Calculated properties

InGaZnO4 (space group P2/m), Cr on Ga's site, with its cations ordered, net spin 1 μB at charge +2 and 2 μB at charge +1 by HISS (remark: such barriers missed their lab check, and real ones can be far lower) => classical activation energy for electron capture at charge +2, from the CC diagram 1.07 eV, Marcus electron-capture barrier, q = +2 1.16 eV, classical hole capture barrier at charge +1 from the configuration coordinate diagram 0.10 eV, E_b (Marcus), hole capture, q = +1 0.10 eV